Computed values

[DFT-r2SCAN] FePtCu2 [P4mm], (110) surface, 5.7 Å film: density of states within about 0.2 eV of the Fermi level = 0.598 states/eV per atom, spin polarisation near the Fermi level = -42.26 %, largest spin moment on one atom = 3.263 μB
[MACE-MPA-0 (machine-learned potential)] Zr4Ta2Si5 [C2/m]: elastic Debye temperature = 353.5 K
[HSE06+D3] In4Se3S [P2/m], sheet, 1 layer thick: cleavage energy = 0.19 J/m2
[DFT-PBEsol] B20 PtAl [P2_13]: density of states within about 0.4 eV of the Fermi level = 0.239 states/eV per atom